First-principles data

According to PET-OMAD-S+D3(BJ) (machine-learned potential), triclinic ordered AgZnAl0.5Ga0.5Te3 [P1, no. 1] has a K_0 of 53 GPa.
According to PET-MAD-S 1.6 (machine-learned potential), orthorhombic ordered BeHgS0.5Te1.5 [Pmm2, no. 25] has a K_0 of 51 GPa.
According to rVV10, monoclinic I2BrF [C2/m, no. 12] has a K_0 of 13 GPa.
At the GFN1-xTB (tight binding) level, Mo3TeS2Se3 [Cm] (remark: doubtful: it relaxed to a cell whose proportions differ from the given one's by over 8%) shows a K_0 of 58 GPa.
According to MACE-MPA-0 (machine-learned potential), Zn2Ni3As [R-3m] has a K_0 of 124 GPa.
According to GGA-PBEsol, trigonal BaLaNi2As2 [P-3m1, no. 164] has a K_0 of 85 GPa.
At the PET-OMAD-S (machine-learned potential) level, In4NAs2P [R3m] shows a K_0 of 66 GPa.
At the GGA-PBEsol level, CuHg3Al8 [Pm-3m] shows a K_0 of 80 GPa.